Simulation summary

We ran transition-state theory on r2SCAN+rVV10 on the reaction O-H* + Ru(tmm)(CO)3 → O-Ru(CO)3(tmm·H)* (Ru(tmm)(CO)3 = tricarbonyl(trimethylenemethane)ruthenium) at a full inhibitor layer of (dimethylamino)trimethylsilane (bound by SiMe3(NMe2) + H* → SiC3H9* + C2H7N; 2.8 per nm²) on amorphous SiO2 with 4.1 OH per nm² (1.45 nm² cell, gas at 10 Pa) (remark: not checked against measurements; an unconfirmed saddle; one patch of a glass that a learned potential made; the product can fall back, so it assumes a further step that takes 1 s; the slab has a lower form; with estimated vibrations) and found that its base-10 logarithm of the per-site net rate in s⁻¹ at 150 °C, assuming no competing reactions is -33.2, its base-10 logarithm of the per-site net rate in s⁻¹ at 250 °C, assuming no competing reactions is -29.6 and its base-10 logarithm of the per-site net rate in s⁻¹ at 350 °C, assuming no competing reactions is -27.2.